DFT results

Heusler InCo2Fe (Fm-3m), Cu on the Co site (CuCo), 1 out of 16 | GGA-PBEsol | total magnetization of the cell 39.99 μ_B | maximum site-projected spin moment 2.801 μ_B
rhombohedral WPBr (R3m), 2D form, number of layers: 3 | PBE+D3(BJ) (remark: doubtful) | vacuum work function 5.6 eV
HfTiC (R3m), (11-20) surface, 6.3 Å film | LDA | electronic density of states near the Fermi level (within about 0.2 eV) 1.012 states/eV per atom
GaAl3As4 (P-3m1), (11-20) surface, 7.5 Å film | GGA-PBE | vacuum work function 5.2 eV
orthorhombic AlGaInAs3 (Imm2), (100)-oriented surface, film thickness 4.1 Å | GGA-PBEsol | ionization potential (IP) 5.2 eV
orthorhombic Pd2Ir (Cmmm) | PET-OMat-S (machine-learned potential) | mean atomic volume 15 Å³ per atom
orthorhombic TiSr2O4 (Fmmm), neutral Sr vacancy (VSr), -2% biaxial strain in the (110) plane of the ordered structure, 35-atom supercell | PBEsol+U | total magnetization of the cell 2 μ_B | maximum site-projected spin moment 0.223 μ_B
rhombohedral Nb2CN (R-3m), (11-20)-oriented surface, film thickness 6.3 Å | GGA-PBEsol (remark: doubtful: it includes the strain energy of another functional's geometry) | surface energy γ 3.0 J/m^2
trigonal SnGe5Si2 (P3m1), neutral Si on the Ge site (SiGe) (site 5 of 5), 32 atoms/cell | GFN1-xTB (tight binding) | electronic density of states near the Fermi level (within about 0.4 eV) 0.106 states/eV per atom
tetragonal BiAlCa4 (P4mm), Na on the Ca site (NaCa) (5-fold site), 1 out of 16 | SevenNet-l3i5 (machine-learned potential) | energy of substitution 0.6 eV
rhombohedral LuNaS2 (R-3m), N on the S site (NS), 1 out of 14 | PET-OMat-S (machine-learned potential) | energy of substitution 2.6 eV
TiSiO4 (C2/m), (100) surface, 13.3 Å film | r²SCAN | nearest-neighbor distance averaged over all atoms 1.792 Å | film thickness (nucleus to nucleus) 11.95 Å | shortest interatomic contact 1.663 Å
RhGe, film with its surfaces parallel to the (001) planes, around 10 Å in thickness | WC | electronic density of states near the Fermi level (within about 0.2 eV) 0.557 states/eV per atom
alpha-Ge3N4 | LDA | lattice constant a 8.172 Å | lattice constant c 5.908 Å; vs observed: a = 8.196, c = 5.93 Å (α)
orthorhombic Al2Ga3P4As (Imm2), (100)-oriented surface, film thickness 7.9 Å | GGA-PBE | ionization potential (IP) 5.4 eV
tetragonal Ag2NaSbS4 (I-42m), (100)-oriented surface, film thickness 15.2 Å | PET-OMAD-S (machine-learned potential) | surface energy γ 0.3 J/m^2